Simulation summary

Ir$_{2}$CuZn in P4mm, (110) surface, 5.7 Å film by DFT-r2SCAN → DOS near E$_{F}$ (about ±0.2 eV) 0.848 states/eV per atom
U$_{2}$Ni$_{2}$Sn in P4/mbm, (100) surface, 10.0 Å film by DFT-r2SCAN (remark: doubtful: the cell isn't fully relaxed) → DOS near E$_{F}$ (about ±0.2 eV) 1.132 states/eV per atom, spin polarization around the Fermi energy 41.21 %, largest on-site spin moment 2.453 μ_B